Simulation summary

At the LAK on r2SCAN geometries level, an O atom (bonded to 4 Zn; 2.64 Å from the defect) at an O vacancy holding one H (charge -1; as H on metal; the missing O was bonded to 2 Ga and 1 Zn; nearest metals Ga at 1.4 Å, Ga at 1.6 Å, Zn at 1.7 Å, Zn at 3.2 Å and Zn at 3.3 Å) in amorphous gallium zinc oxide with an atomic Ga:Zn ratio of 1:5 (remark: such values missed their lab check; a learned potential made the glass; it may ionize in a larger cell; metals trap two of the electrons, and in HSE06 such forms are almost never as stable as charge +1) shows a quadrupole coupling C_Q of ¹⁷O of 1.98 MHz. At the rev-vdW-DF2 level, Zr substituting for one Rh atom at a depth of 4.0 Å in Rh(110) (remark: this method missed its lab check on pure metals) shows a substitution energy (Zr taken from solid Zr, Rh returned to solid Rh) of -2.35 eV and a segregation energy (from the like site 5.2 Å deep, negative if this site is favored) of -0.15 eV. At the HISS level, a C dangling bond (backed by three C, a C on a Si site of the top layer) with added SH near the interface of SiO2 on the polar faces of 4H-SiC (model 4) (1.1 Å into the 4H-SiC from interface 1, the Si face, (0001), of 4H-SiC against SiO2) (remark: one site in one model; the site was built around H, so may be tight; a lower structure may be missing; its depth differs with its charge; not checked against measurements) shows a binding energy (positive if bound) relative to a free SH radical (charge +1 before and after) of 0.23 eV, a binding energy (positive if bound) relative to a free SH radical (charge 0 before and after) of 1.81 eV, a binding energy (positive if bound) relative to a free SH radical (Fermi level at mid-gap of 4H-SiC) of 1.81 eV and a binding energy (positive if bound) relative to a free SH radical (Fermi level at the CBM of 4H-SiC) of 1.81 eV. At the r2SCAN + harmonic transition-state theory level, a Si dangling bond with three Si back-bonds in the near-interface region of Si(001) covered by HfSiO4 (0.5 Å into the Si from interface 2, the lower (001) face of Si against HfSiO4, total charge 0, reaction: Si-F + H2O → Si-OH + HF) (remark: one path at one site in one model; an end point may not be fully relaxed; only H's modes are counted, with one too many at the saddle; no tunnelling; not checked against measurements) shows a kinetic isotope effect on the forward rate, hydrogen over deuterium (at 125 °C) of 1.3, a kinetic isotope effect on the forward rate, hydrogen over deuterium (at 400 °C) of 1.1, a kinetic isotope effect on the reverse rate, hydrogen over deuterium (at 125 °C) of 0.9 and a kinetic isotope effect on the reverse rate, hydrogen over deuterium (at 400 °C) of 1.0. According to RPBE on rescaled r2SCAN geometries, the point defect F_i in cubic CoSi2 in Fm-3m (under 1 bar of F2, if no compound forms) (remark: not checked against measurements; beyond the dilute limit, so only a formal value) has a log10 of the solubility in F atoms per host atom (100 °C) of 0.4, a log10 of the solubility in F atoms per host atom (400 °C) of -1.1 and a log10 of the solubility in F atoms per host atom (800 °C) of -1.7. According to RPBE//rev-vdW-DF2, the reaction CH3OH* → CH3* + OH* on Ru(0001) precovered with 5.9 CH3 per nm² (1.02 nm² cell) (remark: the reactant is unbound in this method, so this means little) has an activation barrier from the adsorbed reactant of 1.44 eV. At the DFT-PBEsol level, Si at the Mo(110)/TaN(0001) coincidence interface with N-terminated WC-type TaN (one solute atom per 1.05 nm², matched at 15:14 surface cells, rotated by 0.4°, TaN strained by 1.4% and -0.7%) (remark: the same calculation in r2SCAN missed its lab check; an idealized interface, with no sites tried inside the TaN; the fracture surfaces are metastable) shows a Rice-Wang change in the work of separation per solute atom (negative if embrittling) (solute on the Mo fracture surface) of -1.15 eV. According to r2SCAN+rVV10 on rescaled rev-vdW-DF2 geometries, O diffusion toward the bulk at the Al-terminated Al3Ta(110) surface (the most weakly bound atom of an adsorbed layer of 4.3 O atoms/nm² (3 per cell), with the others left on the surface, from its most stable site up to 2.15 Å deep to that 2.15 to 5 Å deep) (remark: not checked against measurements; not the effective barrier, as the route passes a lower minimum that would trap the atom) has an energy of the saddle point relative to the starting site (without zero-point energy) of 1.06 eV. According to DD-RSH-CAM, the point defect C_i in ferroelectric TaLiO3 in R3c (remark: a lower state may be missing; a charge may not be stable; this method missed its lab check on levels) has a zero phonon line (hole capture at charge -1) of 5.13 eV, a relaxation energy (hole capture at charge -1) of 1.26 eV, a mean phonon energy (hole capture at charge -1) of 98 meV, a lower bound on the Huang Rhys factor (hole capture at charge -1) of 12.8, a classical barrier to nonradiative capture (hole capture at charge -1) of 2.97 eV and an emission peak if radiative (hole capture at charge -1) of 3.87 eV. According to HSE06 (partly with r2SCAN force constants) + T-matrix, Ta on Zn's site in ZnInGaO4 in R3m (ordered model, charge +3) (remark: not checked against measurements; the defect's scattering is probably a little low; a charged defect's resonance can depend on the cell's size; the real, disordered material conducts heat much less well) has a lowest resonant phonon-scattering frequency (sharp or broad, from the scattering phase shifts) of 1.9 THz. According to r2SCAN molecular dynamics, one impact of a neutral 25 eV Ar atom on rearranged form of amorphous Al2O3 with F (incident along the normal, aimed at a point 0.1 Å from the highest Al atom, on a line that passes 0.84 Å from F 1.3 Å above the top and 0.10 Å from Al at the top, slab at 0 K, depths below the host's highest atom, negative above it) (remark: one trajectory, not a mean; a learned potential made the glass) has a kinetic energy of the projectile (at 63.4 fs) of 1.36 eV, a kinetic energy of the projectile (at 91.9 fs) of 0.93 eV, a kinetic energy of the projectile (at 120.9 fs) of 1.17 eV, a kinetic energy of the projectile (at 146 fs) of 1.20 eV and a kinetic energy of the projectile (at 173.7 fs) of 1.17 eV. According to RPBE on r2SCAN geometries, one impact of a neutral 25 eV Ar atom on hydroxylated (001) surface of monoclinic HfO2 with 7.6 bridging OH per nm² (incident along the normal, aimed at a point 0.1 Å from the highest Hf atom, on a line that passes 1.83 Å from O at the top and 1.78 Å from O 0.3 Å below the top, slab at 0 K, at the moment of the greatest force on the projectile) (remark: not checked against measurements; one trajectory, not a mean) has a potential energy (relative to the slab at rest and the projectile far away) of 20.41 eV. At the DFT-PBEsol level, Tb-substituted Pbca Hf0.5Zr0.5O2 (antipolar orthorhombic), Tb/(all cations) = 12.5%, compensating O vacancy site fraction = 3.12% (stress-free, one quasi-random Hf14Zr14Tb4O62 cell) (remark: not checked against measurements) shows a shortest edge of the pseudocubic cell of 5.061 Å, a middle edge of the pseudocubic cell of 5.123 Å and a longest edge of the pseudocubic cell of 5.255 Å. According to RPBE//rev-vdW-DF2, the ring-opening step cyclo[CCHCHCHCHCH]* -> CHCHCHCHCHC* on the Co(0001) surface has an activation barrier from the adsorbed reactant of 0.76 eV. According to rev-vdW-DF2, atomic Al adsorbed on Al-terminated RuAl(100) precovered with 14.9 Al per nm² (1.07 nm² cell) (remark: the layer is metastable) has a net Bader charge on the adsorbate of 0.08 e, a work function change on adsorption of 0.02 eV and a highest harmonic wavenumber of the adsorbate of 209 cm-1. According to DFT-HSE06, the (Si_N–B_Si) defect complex in beta-Si3N4 in P63/m (charge +1, spin 1/2, on the N site with 3 Si at a mean 1.73 Å, about C1 symmetry, nucleus: Si with 4 N at 1.72 to 1.75 Å, 4.04 Å from the atom with the most spin) has a net spin on the atom (in its Voronoi cell) of 0.011 electrons, a net s spin on the atom (in its PAW sphere) of 0.002 electrons, a net p spin on the atom (in its PAW sphere) of 0.004 electrons and a net d spin on the atom (in its PAW sphere) of 0.004 electrons. According to HSE06 on r2SCAN+rVV10 geometries, Pca2₁ ZrO2 with 6.25% Lu on cation sites, compensated by vacancies on 1.56% of O sites ((001) film at -2% biaxial strain, one quasi-random Zr30Lu2O63 cell, uniform polarization reversal through the tetragonal structure) has a calculated band gap (at the transition state) of 5.2 eV. At the r2SCAN on r2SCAN+rVV10 geometries level, a free-standing (111) slab of monoclinic (P21/c) HfO2 with 6 cation layers (bare, doped with 2 La for Hf and 1 O vacancy per 49 Å² cell, dopants in the middle layers) (remark: not checked against measurements) shows a solution energy (taking up hexagonal La2O3 and giving off monoclinic HfO2) of 0.930 eV per La and a magnitude of the change on doping in the vacuum-level step of 0.11 eV. At the PBEsol ΔSCF on r2SCAN+rVV10 geometries level, an O atom (bonded to H and C, and to In of the surface; donating an H bond to O) of intact adsorbed iPrOH on clean (111) facet of bixbyite-structured In2O3 (coverage 0.56 per nm²) shows a core-level O 1s binding energy (from the vacuum level of the adsorbate-free surface, calibrated to one measured line) of 537.91 eV and a core-level O 1s binding-energy shift (relative to the substrate's own line) of 2.80 eV. At the r2SCAN ΔSCF on HSE06 geometries level, an O atom (bonded to 3 Al at 1.80 to 2.06 Å; 5.1 Å from the defect's centre; 3.2 Å into the amorphous Al2O3 from the interface) at an O vacancy (charge 0; 1.2 Å into the amorphous Al2O3 from the interface) in a stack of amorphous Al2O3 on amorphous InGa3Zn2O8 (remark: atoms' shifts narrowly missed their lab check; one small model of the interface; includes a wider rearrangement of the stack; atoms move off their sites) shows a core-level O 1s binding-energy shift (relative to the mean line inside the amorphous Al2O3 without the defect) of -0.02 eV. At the DD-r2SCAN level, the (Fe_Ga–Cd_Ga) defect complex in hexagonal GaN (in its lowest form at each charge) (remark: not checked against measurements) shows a lowest principal value of the elastic dipole (positive if it expands the crystal) (charge -1, Fermi level at the valence band top) of 12.0 eV, a middle principal value of the elastic dipole (positive if it expands the crystal) (charge -1, Fermi level at the valence band top) of 12.1 eV and a highest principal value of the elastic dipole (positive if it expands the crystal) (charge -1, Fermi level at the valence band top) of 13.6 eV. At the DFT-r2SCAN level, Rh on Nb's site in NbSi2 in P6222 (remark: not checked against measurements) shows a solution energy (against bulk Rh and bulk Nb) of 1.09 eV. According to DFT-HSE06, Ni on Si's site in zinc-blende SiGe in F-43m (an ordered alloy, charge +1, spin 1/2, about C3v symmetry, nucleus: Ge with 1 Ni at 2.31 Å and 3 Si at 2.41 Å, 2.31 Å from the atom with the most spin) (remark: sensitive to the k-mesh; rough, as it's sensitive to the k-mesh; the isotropic part lacks core polarization) has a principal ⁷³Ge hyperfine value (smallest in size) of -62.9 MHz, a principal ⁷³Ge hyperfine value (middle in size) of -62.9 MHz and a principal ⁷³Ge hyperfine value (largest in size) of -90.7 MHz. At the DFT-PBEsol level, O diffusion along the Σ9 (221)[1-10] symmetric tilt grain boundary in bcc Mo (remark: the same calculation in r2SCAN missed its lab check) shows a migration barrier of the interstitial O (along [1-10]) of 1.47 eV and a migration barrier of the interstitial O (along [11-4]) of 1.96 eV. At the DFT-r2SCAN level, an O atom (bonded to 3 In and 1 Ga; 3.93 Å from the defect) at interstitial H (charge -1; as a hydroxyl; nearest metals Zn at 2.6 Å, Zn at 2.7 Å, In at 2.7 Å, Ga at 3.0 Å and Zn at 3.2 Å) in amorphous In-Ga-Zn oxide (In:Ga:Zn = 2:1:2) (remark: not checked against measurements; a learned potential made the glass; it may ionize in a larger cell; metals trap two of the electrons, and in HSE06 such forms are almost never as stable as charge +1; includes a lasting rearrangement of the glass; without the cell's charged background, about 0.2 eV higher per unit of positive charge; with the core hole its sign may differ) shows an initial-state O 1s binding-energy shift (relative to its element's mean in the defect-free film) of -0.07 eV and an initial-state O 1s binding-energy shift (relative to the same atom without the defect) of -0.12 eV. At the DFT-PBEsol level, rs-Al0.75Sc0.25N with 8.33 cation% Mg and 8.33 cation% Hf (stress-free, one quasi-random Al28Sc12Hf4Mg4N48 cell) (remark: not checked against measurements) shows a lattice constant a of 4.244 Å. At the ωB97X-D3(BJ) level, the post-reaction complex of the gas-phase protolysis Sb(N(CH3)2)3 + HCl → Sb(N(CH3)2)2Cl + HN(CH3)2 (singlet) shows an entropy at 298 K and 1 bar relative to the separated reactants of -127.9 J/(mol K) and a total Hirshfeld charge on the first reactant's atoms of 0.12 e. At the LAK ΔSCF on r2SCAN geometries level, a Hf atom (bonded to 7 O at 2.03 to 2.57 Å; bonded to the added O; 2.9 Å into the monoclinic HfO2(010) from the electrode's outer plane) at interstitial O (1.9 Å into the monoclinic HfO2(010) from the electrode's outer plane) in a stack of monoclinic HfO2(010) between Pt(111) electrodes (remark: atoms' shifts narrowly missed their lab check; one small model of the interface; the shift's zero is unsure by a few tenths of an eV; the frozen core made Hf's shifts 21% too large in test molecules) shows a core-level Hf 4f binding-energy shift (relative to the mean line 3 to 5.5 Å from the metal in the monoclinic HfO2(010) without the defect) of -0.51 eV. According to r2SCAN+rVV10, the wurtzite polymorph of GaN with As substituting for 4.17 of every 100 anions (stress-free, Ga48N46As2 cell) (remark: not checked against measurements) has a longitudinal sound speed along c at open circuit of 7.97 km/s. According to ωB97M-V/C-PCM//B3LYP-D4, the aqueous cleavage of the B-O bond of B(OH)F-OSi(OH)3 (a cluster model of borosilicate glass) by F⁻ with NH4⁺ (3 further explicit waters, etchant at 1 mol/L, its parts already together, associative path) (remark: this method missed its lab check; no saddle was found, so a constrained structure stands in for it) has a Gibbs energy of the third transition state relative to the separated reactants (B-O breaks, 25 °C) of 46.7 kJ/mol. According to HSE06 on r2SCAN geometries, a Zn atom (bonded to 4 O; 3.05 Å from the defect) at interstitial H (charge +1; as a hydroxyl; nearest metals Zn at 2.3 Å, Zn at 2.4 Å, Zn at 2.6 Å, Zn at 2.6 Å and Zn at 2.6 Å) in amorphous In-Zn oxide (In:Zn = 1:2) (remark: such values missed their lab check; a learned potential made the glass) has a quadrupole coupling C_Q of ⁶⁷Zn of 28.3 MHz. At the HSE06 ΔSCF level, a Si atom (bonded to 3 N at 1.75 to 1.79 Å and 1 Si at 2.43 Å; 1.5 Å from the defect's centre; 0.5 Å into the amorphous Si3N4 from the interface) at an O vacancy (charge 0; 0.3 Å into the amorphous Si3N4 from the interface) in a stack of SiO2/Si3N4 stack (remark: atoms' shifts narrowly missed their lab check; one small model of the interface; the frozen core made Si's shifts 12% too large in test molecules) shows a core-level Si 2p binding-energy shift (relative to the mean line inside the amorphous Si3N4 without the defect) of 0.04 eV.